Calculated properties

## Zr<sub>3</sub>TiN<sub>2</sub> (Pm), biaxially strained by +2.4% in the (010) plane, cell otherwise fixed
PET-MAD-S 1.6 (machine-learned potential) results
energy relative to the unstrained cell: 19.18 meV/atom
mean in-plane stress, positive in tension: 7.984 GPa

## wurtzite GaN (P6<sub>3</sub>mc), +0.5% equibiaxial strain in (0001)
Stillinger-Weber (force field) results
energy relative to the unstrained cell: 0.737 meV/atom
mean in-plane stress, positive in tension: 2.042 GPa

## Nb<sub>8</sub>AsP<sub>7</sub> (C2), biaxially strained by +1.5% in the (001) plane, cell otherwise fixed
PBE results
energy relative to the unstrained cell: 9.424 meV/atom
mean in-plane stress, positive in tension: 6.297 GPa

## CuAlTi<sub>2</sub>O<sub>6</sub> (R3), -2.25% equibiaxial strain in (0001)
PBEsol results
energy relative to the unstrained cell: 13.72 meV/atom
mean in-plane stress, positive in tension: -10.19 GPa

## zincblende CdTe, -2% equibiaxial strain in (001)
SevenNet-0 (machine-learned potential) results
energy relative to the unstrained cell: 2.804 meV/atom
mean in-plane stress, positive in tension: -0.617 GPa

## GeSi7 (C2/m), +1.5% biaxial strain in the (010) plane
r2SCAN results
energy relative to the unstrained cell: 6.003 meV/atom
mean in-plane stress, positive in tension: 3.124 GPa

## Ru<sub>2</sub>CuAl<sub>6</sub> (C2/m), shear strain of +1.5% between the [010] and [100] directions
PET-MAD-S 1.6 (machine-learned potential) results
energy relative to the unstrained cell: 1.161 meV/atom
shear stress: 1.822 GPa

## Mg<sub>3</sub>Sb<sub>2</sub> (P-3m1), -1% equibiaxial strain in (10-10)
SevenNet-0+D3(BJ) (machine-learned potential) results
energy relative to the unstrained cell: 0.909 meV/atom
mean in-plane stress, positive in tension: -0.575 GPa